* Ru(CH3CH) on Ru(0001): RPBE//rev-vdW-DF2 (remark: the same calculation in rev-vdW-DF2 missed its lab check) formation energy (against Ru(s), CH4(g) and H2(g)) 3.08 eV